Calculated properties

a-SiO2 (4.1 OH/nm²), reaction O-H* + MoO2Cl2 → O-MoO2Cl* + HCl at a full inhibitor layer of aniline (bound by aniline + OH* → C6H6N* + H2O; 3.4 per nm²), less one molecule per cell,, 1.45 nm² cell, gas at 10 Pa by transition-state theory on r2SCAN+rVV10 (remark: not checked against measurements; one patch of a glass that a learned potential made; the slab has a lower form; with estimated vibrations) -> Arrhenius activation energy for reaction from the adsorbed state (400 °C) 0.99 eV, log10 A (s⁻¹), reaction from the adsorbed state, 400 °C 13.2, log10(k/s⁻¹) from the adsorbed state at 400 °C 5.8, log kb (base 10, backward reaction, s⁻¹) at 400 °C 10.1, base-10 logarithm of the reactive sticking coefficient, 400 °C -6.9
clean (110) surface of tungsten, reaction Mo(NMe2)4 → C8H23MoN4* + H* (by C-H scission; Mo(NMe2)4 = tetrakis(dimethylamido)molybdenum) at a full inhibitor layer of acetylacetone (enol) (bound by Hacac → C5H7O2* + ½ H2; 2.7 per nm²), 1.48 nm² cell, gas at 10 Pa by transition-state theory on rev-vdW-DF2//r2SCAN+rVV10 (remark: not checked against measurements; with estimated vibrations) -> Arrhenius activation energy for reaction from the adsorbed state (250 °C) 1.71 eV, log10(k/s⁻¹) from the adsorbed state at 250 °C -7.9, base-10 logarithm of the reactive sticking coefficient, 250 °C -21.3
β-Si3N4(0001) surface terminated with 6.0 OH nm⁻² and 6.0 NH nm⁻², reaction O-H* + Hf(MeCp)2Me(OMe) → O-Hf(MeCp)2(OMe)* + CH4 (Hf(MeCp)2Me(OMe) = methoxo(methyl)bis(methylcyclopentadienyl)hafnium), 1.50 nm² cell, gas at 10 Pa by transition-state theory on r2SCAN+rVV10 (remark: this method missed its lab check on sticking probabilities; a lower path may exist; the slab has a lower form; with estimated vibrations) -> Arrhenius activation energy for reaction from the adsorbed state (250 °C) 0.82 eV, log10 A (s⁻¹), reaction from the adsorbed state, 250 °C 14.2, log10(k/s⁻¹) from the adsorbed state at 250 °C 6.3, log kb (base 10, backward reaction, s⁻¹) at 250 °C -9.3, base-10 logarithm of the reactive sticking coefficient, 250 °C -3.7
clean (0001) surface of ruthenium, reaction Ru(EtCp)(NC4H4) → C11H12NRu* + H* (by C-H scission; Ru(EtCp)(NC4H4) = (ethylcyclopentadienyl)(pyrrolyl)ruthenium) at a full inhibitor layer of acetic acid (bound by AcOH → C2H3O2* + ½ H2; 7.6 per nm²), less one molecule per cell,, 1.57 nm² cell, gas at 10 Pa by transition-state theory on rev-vdW-DF2//r2SCAN+rVV10 (remark: not checked against measurements; the top may be a constrained point on the way into the layer; with estimated vibrations) -> Arrhenius activation energy for reaction from the adsorbed state (250 °C) 1.69 eV, log10(k/s⁻¹) from the adsorbed state at 250 °C -3.7, log kb (base 10, backward reaction, s⁻¹) at 250 °C 8.3, base-10 logarithm of the reactive sticking coefficient, 250 °C -17.7
a-Al2O3 (7.2 OH/nm²), reaction O-H* + AlMe3 → O-AlMe2* + CH4 (AlMe3 = trimethylaluminium) at a full inhibitor layer of (dimethylamino)trimethylsilane (bound by SiMe3(NMe2) + H* → SiC3H9* + C2H7N; 2.7 per nm²), 1.11 nm² cell, gas at 10 Pa by transition-state theory on rev-vdW-DF2//r2SCAN+rVV10 (remark: not checked against measurements; one patch of a glass that a learned potential made; the slab has a lower form; with estimated vibrations) -> Arrhenius activation energy for reaction from the adsorbed state (250 °C) 0.49 eV, log10(k/s⁻¹) from the adsorbed state at 250 °C 8.4, log kb (base 10, backward reaction, s⁻¹) at 250 °C -7.8, Arrhenius-form activation energy for release of the gaseous product from the surface at 250 °C 0.02 eV, log10 of the desorption rate constant of the gaseous product in s⁻¹ at 250 °C 12.9, base-10 logarithm of the reactive sticking coefficient, 250 °C -5.2
amorphous HfO2 with 6.7 OH per nm², reaction O-H* + SiMe3(NEt2) → O-SiMe3* + HNEt2 (SiMe3(NEt2) = (diethylamino)trimethylsilane), 1.19 nm² cell, gas at 10 Pa by transition-state theory on HSE06-D3(BJ)//r2SCAN+rVV10 (remark: r2SCAN+rVV10 missed its lab check on sticking probabilities; one patch of a glass that a learned potential made; the saddle covers only part of the step) -> Arrhenius activation energy for reaction from the adsorbed state (250 °C) 0.96 eV, log10(k/s⁻¹) from the adsorbed state at 250 °C 1.7, log kb (base 10, backward reaction, s⁻¹) at 250 °C -2.4, base-10 logarithm of the reactive sticking coefficient, 250 °C -6.5